Simulation summary

OH-terminated α-cristobalite SiO2(101) with 4.9 single Si-OH groups per nm², band of the antisymmetric Si-C stretch of CH3 bonded to Si (mixed with the motion of the slab's own bonds; rock of CH3 bonded to Si; 2 modes per cell) at the reacting site before the step O-SiMe3* + AlMe3 → O-AlMe2* + SiMe4 (earlier: SiMe3(NMe2) binds at O-H and loses NMe2 as HNMe2), lateral cell size 1.6 nm²; PBEsol (remark: such values missed their lab check in r2SCAN+rVV10; less sure, as it couples to atoms that were held); harmonic band position averaged over modes with intensities as weights 671 1/cm